Within HSEsol, Ta₂WSiC₄ (P3m1) (biaxially strained by +1.6% in the (0001) plane, cell otherwise fixed) is found to have a density of states within about 0.2 eV of the Fermi level of 0.374 states/eV per atom, an energy relative to the unstrained cell of 9.841 meV/atom and a mean in-plane stress, positive in tension of 7.640 GPa.